Zn3MgSTe3 [Amm2], phosphorus substitutional on sulfur, 1-in-4 replacement
functional: LDA
remark: doubtful: it includes the strain energy of another functional's geometry
ΔE_sub: 1.7 eV

InSc2MgN [P4/mmm], neutral hydrogen at an interstitial site, supercell size: 30 atoms
functional: PBEsol
density of states within about 0.4 eV of the Fermi energy: 0.261 states/eV per atom

LiNaTe(0 1 0) slab [Pnma], film 6.8 angstroms in thickness
functional: HSE06
theoretical lowest direct bandgap: 2.800 eV

Ga2InTe3 [C2/m], isolated sheet, 1L
functional: r2SCAN+D3(BJ)
electron affinity (EA): 3.6 eV

Sr2SO5 [C2]
functional: HSE06
theoretical electronic band gap: 3.2 eV

SrHgPb [Cmc21], La substituting for Sr, 1 in 8
functional: SevenNet-l3i5 (machine-learned potential)
ΔE_sub: -0.2 eV

SnAg7Au3 [P3m1], neutral gold on the silver site (next to 7 Ag, 2 Au and 2 Sn), 33-atom supercell, referenced to the pure elements
functional: PET-OMat-S (machine-learned potential)
defect formation enthalpy ΔHf: -0.1 eV

RhFe4Cr [F-43m]
functional: rMGGAC
density of states within about 0.4 eV of the Fermi energy: 0.857 states/eV per atom
spin polarization near the Fermi level: 38.19 %
maximum spin magnetic moment on a single atom: 3.010 μ_B

IrNbMg2(1 1 0) slab [F-43m], film 13.5 angstroms in thickness
functional: PET-OMat-S (machine-learned potential)
surface energy per unit area: 1.5 J m⁻²

Ga7Te10 [R32], Cd substituting for Te (site 1 of 5), 1 in 20
functional: optB86b-vdW
remark: doubtful: it includes the strain energy of another functional's geometry
ΔE_sub: 1.9 eV

magnesium orthogermanate [Fddd], neutral oxygen vacancy defect, 28-atom supercell, referenced to the pure elements
functional: PBEsol
defect formation enthalpy ΔHf: 3.6 eV

IrMo(1 1 0) slab [P4/mmm], film 7.7 angstroms in thickness
functional: PBEsol
theoretical electronic band gap: 0.0 eV
observed: bulk IrMo (Pmma): band gap 0 eV (a metal, no gap)